First-principles data

Formula  Symmetry  Case  Theory  Result
GaN  P6$_3$mc  PKA on the N sublattice, wurtzite structure, bonded to 4 Ga, 192-atom cell at 0 K, kicked along [-0.79 -0.21 1 -0.34], 40° from pointing at a bonded neighbour, on a line that passes 1.2 Å from the Ga atom 1.5 Å ahead, one trajectory after a recoil of 42.8 eV  r2SCAN molecular dynamics  distance of the struck atom from its site (at 25.83 fs) 3.09 Å; distance of the struck atom from its site (at 39.42 fs) 2.84 Å; distance of the struck atom from its site (at 58.09 fs) 3.51 Å; distance of the struck atom from its site (at 87.38 fs) 3.88 Å; distance of the struck atom from its site (at 129.49 fs) 3.75 Å; distance of the struck atom from its site (at 195.67 fs) 2.90 Å
BN  F-43m  PKA on the N sublattice, bonded to 4 B, 184-atom cell at 0 K, kicked along [0.75 0.4 1], 54° from pointing at a bonded neighbour, on a line that passes 0.9 Å from the N atom 2.4 Å ahead, one trajectory after a recoil of 32.6 eV  r2SCAN molecular dynamics  distance of the struck atom from its site (at 2.66 fs) 0.55 Å; distance of the struck atom from its site (at 3.74 fs) 0.76 Å; distance of the struck atom from its site (at 5.46 fs) 1.05 Å; distance of the struck atom from its site (at 8.05 fs) 1.43 Å; distance of the struck atom from its site (at 12.15 fs) 1.88 Å; distance of the struck atom from its site (at 17.72 fs) 2.32 Å
GaP  F-43m  PKA on the P sublattice, bonded to 4 Ga, 144-atom cell at 0 K, kicked about 3° off [111], 68° from pointing at a bonded neighbour, on a line that passes 2.0 Å from the Ga atom 4.0 Å ahead, one trajectory after a recoil of 11.9 eV  r2SCAN molecular dynamics  distance of the struck atom from its site (at 435 fs) 3.73 Å; distance of the struck atom from its site (at 651.94 fs) 3.46 Å
WS$_2$  -  PKA on the W sublattice, 2H polytype, bonded to 6 S, 150-atom cell at 0 K, at r2SCAN+rVV10's lattice, kicked along [1 -0.71 -0.29 -0.73], 24° from pointing at a bonded neighbour, on a line that passes 1.0 Å from the S atom 2.2 Å ahead, one trajectory after a recoil of 18.8 eV  r2SCAN molecular dynamics  distance of the struck atom from its site (at 10.43 fs) 0.45 Å; distance of the struck atom from its site (at 13.19 fs) 0.56 Å; distance of the struck atom from its site (at 19.23 fs) 0.78 Å; distance of the struck atom from its site (at 29.25 fs) 1.07 Å; distance of the struck atom from its site (at 41.56 fs) 1.38 Å; distance of the struck atom from its site (at 62.91 fs) 1.88 Å